| compound | symmetry | theory | result |
|---|---|---|---|
| PdAu₄ | I4/m | r²SCAN | density 17.54 g/cm³; energy above the convex hull of competing phases -2 meV/atom; cohesive energy 3.64 eV/atom; density of states at the Fermi energy 0.29 per eV per atom |
| ThIn₂ | P6/mmm | GGA-PBE | magnetization M 0.00 μ_B/atom |